Computed values

At the DFT (PBEsol) level, the (100) surface plane of Ga2AlP3 [I-4m2] (thickness t = 7.7 Å) shows a theoretical E_g of 1.17 eV. According to DFT (r2SCAN), CaAl2Si2-type BaCd2As2 [P-3m1] has a cell volume per atom of 27.7 Å³ per atom. At the PET-OMAD-S (machine-learned potential) level, In2GaAl2As5 [R3m] shows a cell volume per atom of 25.0 Å³ per atom. According to hybrid DFT (HSE06), the (11-20) surface plane of PbSnSTe [R3m] (thickness t = 4.3 Å) has a theoretical E_g of 1.77 eV. According to PBEsol+U, the (110) surface plane of zircon-type YVO4 (thickness t = 7.5 Å) (remark: doubtful: it includes the strain energy of another functional's geometry) has a γ_surf of 0.86 J/m2. At the DFT (PBE) level, a neutral vacant O site (site 2 of 3) in WTi3O8 [Cmmm] (24-atom supercell, elemental reference states) shows a formation energy of 5.51 eV. According to DFT (r2SCAN), the (110) surface plane of IrRhAl2 [P4/mmm] (thickness t = 4.2 Å) has a N(E) within ~0.2 eV of E_F of 0.597 states/eV per atom. At the DFT (PBEsol) level, the (11-20) surface plane of CeNiAs [P6_3/mmc] (thickness t = 6.1 Å) shows a workfunction of 3.43 eV. According to DFT (PBE), YScGeSiO7 [P1] has a cell volume per atom of 13.0 Å³ per atom. At the DFT (PBEsol) level, the (001) surface plane of SrHfO3 [Pnma] (thickness t = 11.5 Å) shows a γ_surf of 1.35 J/m2. At the DFT (PBEsol) level, MnPdTe2 [P-3m1] shows a N(E) within ~0.2 eV of E_F of 0.529 states/eV per atom, a spin polarization near E_F of 13.40 % and a largest atomic spin magnetic moment of 3.494 μB. According to SevenNet-l3i5 (machine-learned potential), the (001) surface plane of V2NbTa2C5 [Immm] (thickness t = 7.7 Å) has a γ_surf of 2.85 J/m2.